formula	system	functional	remark	H/D KIE for the reverse step at 125 °C	H/D KIE for the reverse step at 400 °C
vacant O site near the interface of the HfO2/SiO2 stack on the (001) face of Si	0.8 Å into the amorphous SiO2 from interface 3, the second interface of SiO2 with HfO2, total charge +1, reaction: H in the O vacancy → the vacancy + H on a nearby anion	r2SCAN + harmonic transition-state theory	one path at one site in one model; the products have a lower arrangement; only H's modes are counted; no tunnelling; not checked against measurements	4.3	2.5
normal Si-Si linkage near the interface of Si-lattice-matched strained Si0.75Ge0.25(001) with SiO2	1.6 Å into the Si0.75Ge0.25 from interface 1, total charge +1, reaction: Si-H-Si → Si-Si + H on a nearby anion	r2SCAN + harmonic transition-state theory	one path at one site in one model; the products have a lower arrangement; only H's modes are counted; no tunnelling; not checked against measurements	4.9	2.7